{"formula": "ordered Sn0.125Ge0.625Si0.25", "sg": "Amm2", "case": "neutral Ge vacancy (site 2 of 4), supercell of 32 atoms", "xc": "GFN1-xTB (tight binding)", "theoretical gap between filled and empty levels [eV]": 0.000}
{"formula": "HfSiC2", "sg": "P-4m2", "case": "neutral Li in an interstitial position, supercell of 32 atoms", "xc": "GGA-PBEsol", "theoretical gap between filled and empty levels [eV]": 0.000}
{"formula": "copper cadmium indium selenide (CuCd2InSe4)", "sg": "Cm", "case": "neutral antisite Cd on the In sublattice, supercell of 32 atoms", "xc": "PBEsol+D3", "theoretical gap between filled and empty levels [eV]": 0.000}
{"formula": "wurtzite zinc monoxide", "case": "Pd incorporated on the Zn sublattice, sublattice concentration 1/18", "xc": "HSE06", "theoretical gap between filled and empty levels [eV]": 1.016, "net spin moment of the cell [μB]": 2, "largest spin moment on one atom [μB]": 1.324}
{"formula": "yttrium gallium nitride (YGaN2)", "sg": "P3m1", "case": "Sr incorporated on the Y sublattice, sublattice concentration 1/9", "xc": "GGA-PBEsol", "theoretical gap between filled and empty levels [eV]": 0.018}
{"formula": "calcium tin oxide (Ca9Sn3O2)", "sg": "P-3m1", "case": "neutral Ca vacancy (14-fold site), supercell of 28 atoms", "xc": "GGA-PBEsol", "remark": "doubtful: the moment doesn't fit the electron count, so bands are partly filled on this k-mesh", "theoretical gap between filled and empty levels [eV]": 0.000}
{"formula": "ordered GeS0.4Se0.2Te0.4", "sg": "P1", "case": "neutral Ge vacancy (site 4 of 5), supercell of 50 atoms", "xc": "LDA", "theoretical gap between filled and empty levels [eV]": 0.000}
{"formula": "HfS3", "sg": "P21/m", "case": "Ni substituting for S (site 3 of 3), 16.7% Ni", "xc": "LDA", "theoretical gap between filled and empty levels [eV]": 0.112}
{"formula": "magnesium niobium oxide (Mg3Nb6O11)", "sg": "P-3m1", "case": "As incorporated on the Mg sublattice (4-fold site), sublattice concentration 1/6", "xc": "optB88-vdW", "theoretical gap between filled and empty levels [eV]": 0.000}
{"formula": "SnTe (stannous telluride)", "sg": "Pnma", "case": "Pb incorporated on the Sn sublattice, sublattice concentration 1/16", "xc": "LDA", "theoretical gap between filled and empty levels [eV]": 0.111}
{"formula": "In5SnSb3Te", "sg": "P1", "xc": "OFR2", "theoretical gap between filled and empty levels [eV]": 0.000}
{"formula": "sodium copper zirconium fluoride (NaCuZr2F11)", "sg": "P-1", "xc": "r²SCAN0", "theoretical gap between filled and empty levels [eV]": 6.701, "largest spin moment on one atom [μB]": 0.880}
{"formula": "Cs2PtCl4 (cesium tetrachloroplatinate(II))", "sg": "P4/mmm", "case": "Cu incorporated on the Pt sublattice, sublattice concentration 1/4", "xc": "GGA-PBEsol", "theoretical gap between filled and empty levels [eV]": 0.644}
{"formula": "tetragonal rutile tin(IV) oxide", "case": "Ge incorporated on the O sublattice, x_Ge = 25%", "xc": "HSE06", "theoretical gap between filled and empty levels [eV]": 0.000}
{"formula": "zinc indium oxide (Zn2In2O5)", "sg": "R3m", "case": "N incorporated on the O sublattice (site 5 of 5), sublattice concentration 1/20", "xc": "r²SCAN+rVV10", "theoretical gap between filled and empty levels [eV]": 0.156}
{"formula": "TlMo2O2Cl7", "sg": "P-1", "case": "Sb incorporated on the Mo sublattice (5-fold site), sublattice concentration 1/8", "xc": "r²SCAN", "theoretical gap between filled and empty levels [eV]": 1.179}